Q: What does HSE06@PBE give for orthorhombic Ga3AlP2As2 in No. 25 (uniaxial strain ∥ [001]: -1%)?
A: The calculated smallest direct gap is 1.864 eV.

Task: estimate the DFT (PBE) result for a 2D sheet of TiPtSe4 (remark: doubtful: the gap is so narrow that the bands may be crossed or inverted).
Answer: calculated smallest direct gap 0.165 eV

Q: What does DFT (PBE) give for α-ytterbium dihydride (uniaxial strain ∥ [100]: +2%)?
A: The calculated smallest direct gap is 0.372 eV.

Task: estimate the GW (G₀W₀@PBE) result for Ga2SeS in P-6m2 (-3.6% biaxial strain in the (0001) plane).
Answer: calculated smallest direct gap 3.238 eV